We ran RPBE on cubic elemental tantalum (Im-3m) ([210] tensile deformation with full transverse and shear relaxation) and found that its true axial stress σt under 1% tensile strain is 1.49 GPa, its true axial stress σt under 2.5% tensile strain is 3.77 GPa, its true axial stress σt under 5% tensile strain is 7.25 GPa, its true axial stress σt under 7.5% tensile strain is 9.88 GPa, its true axial stress σt under 10% tensile strain is 11.5 GPa and its true axial stress σt under 12.5% tensile strain is 13.1 GPa.
When (CH3)3CNH2 on Si-terminated hexagonal MoSi2(10-11) is calculated with RPBE//rev-vdW-DF2 (remark: the same calculation in rev-vdW-DF2 missed its lab check), the ΔE_ads (negative for stable adsorption) is -0.28 eV and the ΔEf (vs. CH4(g), NH3(g), H2(g)) is 3.04 eV.